First-principles data

At the DFT-r2SCAN level, Lu2Cu2SrPbS6 (Amm2) (+1.5% uniaxial strain along [100], other dimensions held) shows a theoretical band gap of 1.85 eV.
At the DFT-HSE06 level, CdGeI4 (C2/m) shows a theoretical band gap of 2.68 eV.
At the DFT-HSE06 level, Co2Y4Mg3 (P2/m) (-0.75% [100] uniaxial strain) shows a theoretical band gap of 0.00 eV.
According to optB88-vdW, Pd4TiGe3 (I4/mmm) has a theoretical band gap of 0.00 eV.
At the rVV10 level, NbSn2S6 (C2/m) shows a theoretical band gap of 0.00 eV.
At the DFT-HSE06 level, NbScN2 (P3m1) shows a theoretical band gap of 0.00 eV.
At the HSE06+D3(BJ) level, C18H16S2 (P21/c) (4.5 GPa) shows a theoretical band gap of 3.13 eV.
According to GW (G0W0@HSE06), Al3Ga3In2As8 (P3m1) has a theoretical band gap of 1.52 eV.
According to DFT-HSE06, AlIn5Sb6 (Pm) has a theoretical band gap of 0.57 eV.
According to r²SCAN+D3(BJ), PtVTiTe6 (Cm) has a theoretical band gap of 0.00 eV.
According to DFT-HSE06, AuIn3Sr4N4 (I4mm) (-0.75% biaxial strain parallel to (001)) has a theoretical band gap of 0.00 eV.
According to r²SCAN+rVV10, Hf6SnSi (Pm-3) has a theoretical band gap of 0.00 eV.
At the M06-HF level, CuK4RbAs2 (R-3m) shows a theoretical band gap of 5.26 eV.
At the optPBE-vdW level, RhAuCu4 (Pmmm) (-3% biaxial strain in the (001) plane) shows a theoretical band gap of 0.00 eV.
At the r²SCAN+SOC level, Zn2SbTi3O8 (R-3m) (+1% biaxial strain in the (10-10) plane) shows a theoretical band gap of 0.00 eV.
According to DFT (LDA), NbTaZnBa3O9 (P3m1) has a theoretical band gap of 3.09 eV.